Simulation summary

formula & symmetry & functional & remark & result \\
\hline
MgCeNa$_{2}$Te$_{4}$ & P2/m & HSE & - & computed direct gap E$_{g}$^dir 1.31 eV; computed band gap including spin-orbit coupling 0.98 eV; computed lowest direct energy gap with spin–orbit effects 1.15 eV \\
MoYCa$_{2}$O$_{6}$ & C2/m & HSE & - & computed direct gap E$_{g}$^dir 1.72 eV \\
Ca2IrH5 & I4mm & HSE & - & computed direct gap E$_{g}$^dir 1.60 eV; computed band gap including spin-orbit coupling 1.61 eV; computed lowest direct energy gap with spin–orbit effects 1.61 eV \\
C$_{18}$H$_{12}$N$_{2}$S$_{2}$ & C2 & HSE & - & computed direct gap E$_{g}$^dir 3.95 eV; computed band gap including spin-orbit coupling 3.92 eV \\
DyPrLi$_{2}$O$_{2}$Se$_{2}$ & P4mm & HSE & 4f levels left out & computed direct gap E$_{g}$^dir 3.48 eV \\
WBi$_{2}$O$_{6}$ & Aea2 & HSE & - & computed direct gap E$_{g}$^dir 3.32 eV; computed band gap including spin-orbit coupling 3.32 eV; computed lowest direct energy gap with spin–orbit effects 3.32 eV \\
C$_{15}$H$_{11}$NO$_{2}$S$_{6}$ & P$\bar{1}$ & HSE & - & computed direct gap E$_{g}$^dir 2.58 eV; computed band gap including spin-orbit coupling 2.55 eV \\
C$_{6}$H$_{6}$N$_{2}$O$_{2}$ & P2$_{1}$/c & HSE & - & computed direct gap E$_{g}$^dir 2.16 eV; computed band gap including spin-orbit coupling 2.07 eV \\
H$_{3}$Br$_{2}$I & Cmc2$_{1}$ & HSE & - & computed direct gap E$_{g}$^dir 4.76 eV; computed band gap including spin-orbit coupling 4.45 eV; computed lowest direct energy gap with spin–orbit effects 4.47 eV \\
CoCaOS & P6$_{3}$mc & HSE & - & computed direct gap E$_{g}$^dir 3.35 eV \\
TaTl$_{2}$KSe$_{4}$ & I$\bar{4}$2m & r²SCAN+rVV10 & - & computed direct gap E$_{g}$^dir 2.44 eV; computed band gap including spin-orbit coupling 2.14 eV \\
NpAgCs$_{2}$O$_{6}$ & I4/mmm & HSE & Its Ag is formally divalent, but has no moment here. Opposed spins weren't tried, and may lie lower and have a far wider gap, so this state and its values may be false & computed direct gap E$_{g}$^dir 1.76 eV; computed band gap including spin-orbit coupling 1.77 eV; computed lowest direct energy gap with spin–orbit effects 1.77 eV \\